Computed values

MS-B86bl gives Sc2Ni2GaSi (C2/m) a DOS near E_F (about ±0.4 eV) of 0.668 states/eV per atom. hybrid DFT (HSE06) gives Pt2PdGe (C2/m) a DOS near E_F (about ±0.4 eV) of 0.193 states/eV per atom. mBEEF predicts that Sc substituting for Ta in rocksalt TaC (Fm-3m) (1/27 substitution) has a DOS near E_F (about ±0.4 eV) of 0.279 states/eV per atom. OFR2 predicts that Ba2CaMnO6 (Fm-3m) has a DOS near E_F (about ±0.4 eV) of 0.707 states/eV per atom, a spin polarization around the Fermi energy of 60.33 % and a max. atomic spin moment m_s of 1.399 μB. AM05 predicts that MoTlO4 (Cmmm) (remark: doubtful: it relaxed to a cell whose proportions differ from the given one's by over 8%) has a DOS near E_F (about ±0.4 eV) of 0.330 states/eV per atom and a max. atomic spin moment m_s of 0.000 μB. DFT (r2SCAN) gives PdAu2In (I-4m2) a DOS near E_F (about ±0.4 eV) of 0.329 states/eV per atom. DFT (LDA) predicts that CaAs (P-62m) has a DOS near E_F (about ±0.4 eV) of 0.143 states/eV per atom. r2SCAN+SOC gives In substituting for Sb in SrAgCu2Sb2 (P-3m1) (1/8 substitution) a DOS near E_F (about ±0.4 eV) of 0.338 states/eV per atom. HISS gives LaFeAl11 (P-1) a DOS near E_F (about ±0.4 eV) of 0.347 states/eV per atom. DFT (PBEsol) gives Fe substituting for Ni in PtNiCuAl (Pmmm) (1/8 substitution) a DOS near E_F (about ±0.4 eV) of 0.404 states/eV per atom, a spin polarization around the Fermi energy of -23.91 %, a M_tot per cell of 2.26 μB and a max. atomic spin moment m_s of 2.371 μB. DFT (PBEsol) predicts that Ta substituting for Ti (next to 8 Ir and 4 Ti) in Ti5MnIr6 (P2/m) (1/10 substitution) (remark: not the ground state) has a DOS near E_F (about ±0.4 eV) of 0.797 states/eV per atom, a spin polarization around the Fermi energy of -12.09 %, a M_tot per cell of 6.807 μB and a max. atomic spin moment m_s of 3.232 μB. AM05 gives SrRh2O6 (P-31m) a DOS near E_F (about ±0.4 eV) of 0.791 states/eV per atom, a spin polarization around the Fermi energy of 2.24 % and a max. atomic spin moment m_s of 0.520 μB.